Computed values

crystal; space group; system; functional; remark; result
TaPd2Zn; P4/mmm; -; DFT-PBEsol; doubtful; mean Fermi speed 5.582 10⁵ m/s
NbPt2; Immm; -; DFT-PBEsol; without LO-TO splitting; maximum zone-center phonon frequency (no LO-TO splitting) 199 cm^-1
CaSn2; P-3m1; ε_[11-20] = +1.5%, uniaxial; HISS; -; computed E_gap 0.00 eV
CsLiHgSe2; I-4m2; -; PET-MAD-S 1.6 (machine-learned potential); -; lowest optical-branch frequency at the BZ center (negative for an imaginary mode) 41.73 cm^-1
LaTeF; P-6m2; -; MN12-L; -; hole conductivity effective mass (directional harmonic mean) 0.428 mₑ
CrRu2Si; R-3m; -; DFT-PBEsol; -; E_f -0.43 eV/atom
ordered MgBeS0.5Se1.5; P3m1; -; TM; -; volume 20.4 Å³/atom
NbPd4; I4/m; -1.5% biaxial strain in the (001) plane; PET-OMat-S (machine-learned potential); -; lowest optical-branch frequency at the BZ center (negative for an imaginary mode) 131.1 cm^-1
FePb2; I4/mcm; -; DFT (LDA); -; magnetic moment 0.63 μB per atom
Cs2SeI4; I4/mmm; (001)-plane biaxial strain: +3%, cell clamped out of plane; r²SCAN+D4; -; "lowest optical-branch frequency at the BZ center (negative for an imaginary mode) 17.17 cm^-1; ⟨ε_∞⟩ 3.425; n_avg (long-wavelength limit, mean over directions) 1.851"
Hf3Sn; P6_3/mmc; -; DFT-r2SCAN; -; lowest optical-branch frequency at the BZ center (negative for an imaginary mode) 49.76 cm^-1
C15 LaRh2; -; -; r²SCAN+rVV10; -; E_f -0.73 eV/atom
Ti4NiGaC2; P-6m2; -; MACE-MPA-0 (machine-learned potential); -; volume 13.0 Å³/atom
fergusonite LuNbO4; C2/c; ε_[100] = +2.4%, uniaxial; r²SCAN+D3(BJ)-ATM; -; "⟨ε_∞⟩ 4.591; n_avg (long-wavelength limit, mean over directions) 2.143"
MgCdSSe; P3m1; at 6 GPa; AM05; -; hole conductivity effective mass (directional harmonic mean) 0.460 mₑ
YIn2GaN4; P-42m; -; DFT-r2SCAN; -; computed E_gap 0.96 eV
Sr4Ta2O9; P6_3/m; in the Ca4Ta2O9 lattice; MACE-MPA-0 (machine-learned potential); -; lowest optical-branch frequency at the BZ center (negative for an imaginary mode) -31.94 cm^-1
ordered AlP0.5As0.25Sb0.25; P-42m; -; DFT (LDA); -; lowest optical-branch frequency at the BZ center (negative for an imaginary mode) 84.53 cm^-1
Pt2Mo-type VNi2; -; ε_[001] = +1%, uniaxial; vdW-DF3-opt2; -; "near-Fermi-level density of states (DOS, window half-width ≈ 0.2 eV) 0.866 states/eV per atom; mean Fermi speed 3.457 10⁵ m/s; total energy per atom referenced to zero strain 0.832 meV per atom; uniaxial stress (tension positive) 2.625 GPa"
SrAl2SiSn; P3m1; -; PET-OMAD-S (machine-learned potential); -; lowest optical-branch frequency at the BZ center (negative for an imaginary mode) 65.25 cm^-1
PtNiCuAl3; P3m1; ε_[1-100] = +2.4%, uniaxial; DFT-PBEsol; -; volume 13.1 Å³/atom
CrIrTe; Cmcm; -; r²SCAN+D3(BJ); -; volume 19.9 Å³/atom
CdInPS; R3m; -; MACE-MPA-0 (machine-learned potential); -; volume 26.3 Å³/atom
ZrTiAgIn; P4mm; -; mBEEF; doubtful: it includes the strain energy of another functional's geometry; E_f -0.18 eV/atom
Cu3Sn; P6_3/mmc; (11-20)-plane biaxial strain: +3%, cell clamped out of plane; LDA (VWN); -; near-Fermi-level density of states (DOS, window half-width ≈ 0.2 eV) 0.295 states/eV per atom
Sn2AsTe; R-3m; -; DFT (LDA); -; computed E_gap 0.00 eV
AgRhPt2Al4; P4mm; -; PET-OMat-S (machine-learned potential); -; "elastic tensor component C44 68.81 GPa; Poisson's ratio (Voigt–Reuss–Hill average) 0.397"
MgIrZn; Amm2; -; PET-MAD-S 1.6 (machine-learned potential); -; volume 14.6 Å³/atom
CaBi2ZrO6; R-3; -; DFT-PBEsol; -; electron effective mass m* 0.59 mₑ
LiAuGe2; P-6m2; -; SOGGA; -; volume 30.8 Å³/atom
ZnCd3O2S2; C2; -; MACE-MPA-0+D3(BJ) (machine-learned potential); -; "Voigt–Reuss–Hill shear modulus 18.72 GPa; Hill-averaged Young's modulus 52.15 GPa; max. Γ phonon freq. (computed cell) 451.2 cm^-1; ΔH_mix relative to Cd2OS (I-42d) and Zn2OS (I-42d) -3.737 meV per atom; Poisson's ratio (Voigt–Reuss–Hill average) 0.393; longitudinal wave velocity of the polycrystalline aggregate 4.402 km/s"
Mg2HgO3; P4_2/mmc; -; DFT-r2SCAN; -; electron effective mass m* 0.29 mₑ